We ran DFT-r2SCAN on Rb3Cu2InF9 (C2/m) and found that its formation energy from the elements is -2.53 eV/atom. We ran DFT-r2SCAN on V2MoIn (P4/mmm) and found that its bare conduction-electron plasma energy Ep is 1.95 eV, its minimum unscreened plasma energy over polarizations is 1.34 eV, its ħω of the lowest plasmon is 15.97 eV, its solar absorptance αs (opaque) is 44 %, its light transmittance τv of a 10 nm layer is 13 % and its energy width ΔE of the hyperbolic window is 0.00 eV. When Na2Cu(NO3)4 (P21/c) is calculated with r2SCAN+U, the calculated direct gap Eg^dir is 2.63 eV. When SrCu2Zn2 (I4/mmm) is calculated with DFT-r2SCAN, the principal EFG component Vzz at the Sr site is 2.63 ×10²¹ V/m², the EFG asymmetry (Sr) is 0.00, the magnitude of e²qQ/h at the Sr site is 19.4 MHz, the highest Sr NQR frequency is 3.24 MHz, the principal EFG component Vzz at the Cu site is -2.41 ×10²¹ V/m² and the EFG asymmetry (Cu) is 0.00. When HoNiSi2 (Cmcm) is calculated with DFT-r2SCAN, the Ho 5d partial density of states at the Fermi level per eV per Ho atom is 0.46, the Ni 3d partial density of states at the Fermi level per eV per Ni atom is 0.31 and the Si 3p partial density of states at the Fermi level per eV per Si atom is 0.19. When potassium hexabromoiridate (C2/m) is calculated with r2SCAN+rVV10, the Ir atomic magnetic moment μ(Ir) is 0.51 μB. When Zr6Pd5Zn (P-1) is calculated with DFT-r2SCAN, the DOS(EF) is 0.76 per eV per atom. When Ag2Al (Pnma) is calculated with DFT-r2SCAN, the bare conduction-electron plasma energy Ep is 7.83 eV, the minimum unscreened plasma energy over polarizations is 7.72 eV, the negative of the ratio of the real to the imaginary part of the permittivity at 633 nm is 0.86, the solar absorptance αs (opaque) is 24 %, the light transmittance τv of a 10 nm layer is 27 % and the energy width ΔE of the hyperbolic window is 0.00 eV. When Sr5Ga2Sn (I4/mcm) is calculated with DFT-r2SCAN, the occupation n_4s per Ga atom is 1.5, the band center ε_4s − EF of occupied Ga states is -5.78 eV, the occupation n_4p per Ga atom is 3.1, the band center ε_4p − EF of occupied Ga states is -1.17 eV, the occupation n_5s per Sn atom is 1.7 and the band center ε_5s − EF of occupied Sn states is -6.74 eV. We ran DFT-r2SCAN on CeThTiN4 (Cmcm) and found that its occupation n_5f per Th atom is 0.6, its occupied Th 5f band center relative to the valence band maximum is -2.03 eV, its occupation n_3d per Ti atom is 2.1, its occupied Ti 3d band center relative to the valence band maximum is -3.40 eV, its occupation n_2p per N atom is 4.0 and its occupied N 2p band center relative to the valence band maximum is -2.60 eV. When Sr3NiFe2O9 (P-3m1) is calculated with r2SCAN+U, the occupation n_3d per Ni atom is 8.0, the band center ε_3d − EF of occupied Ni states is -3.61 eV, the occupation n_3d per Fe atom is 5.6, the band center ε_3d − EF of occupied Fe states is -5.75 eV, the occupation n_2p per O atom is 5.1 and the band center ε_2p − EF of occupied O states is -2.35 eV. We ran DFT-r2SCAN on Ni4Pt2Ge (P1) and found that its worst-axis ρ0λ is 16.9 ×10⁻¹⁶ Ω m² and its charge-current spin polarization Pj is 62 %.